First-principles data

When substitutional Ir at the Nb site 4.1 Å below the Si-terminated NbSi2(10-12) surface is calculated with rev-vdW-DF2, the height of Ir above the clean surface's top atoms is -4.20 Å, the displacement of Ir from the lattice site is 0.09 Å, the distance from Ir to the nearest Si is 2.59 Å, the Bader charge of Ir is -1.11 e and the largest displacement of a host atom is 0.15 Å.
When Ir in place of one Cu atom 2.5 Å below the Cu(110) surface is calculated with rev-vdW-DF2, the height of Ir above the clean surface's top atoms is -2.43 Å, the displacement of Ir from the lattice site is 0.04 Å, the distance from Ir to the nearest Cu is 2.52 Å, the Bader charge of Ir is -0.55 e and the largest displacement of a host atom is 0.09 Å.
We ran rev-vdW-DF2 on Ir substituting for one Al atom in the top layer of Al/Co-terminated CoAl(110) and found that its height of Ir above the clean surface's top atoms is -0.09 Å, its displacement of Ir from the lattice site is 0.09 Å, its distance from Ir to the nearest Co is 2.46 Å, its distance from Ir to the nearest Al is 2.74 Å, its Bader charge of Ir is -0.99 e and its largest displacement of a host atom is 0.10 Å.